Calculated properties

With transition-state theory on r2SCAN+rVV10, we obtain for a single Fe adatom at a type-A step edge (square microfacet) of Ag(111) (remark: this method missed its lab check on barriers) a hopping rate per path for step descent at 25 °C of 890 s⁻¹, a hopping rate per path for step descent at 100 °C of 72000 s⁻¹, a hopping rate per path for step descent at 250 °C of 1.1e+07 s⁻¹ and a hopping rate per path for step descent at 400 °C of 1.7e+08 s⁻¹.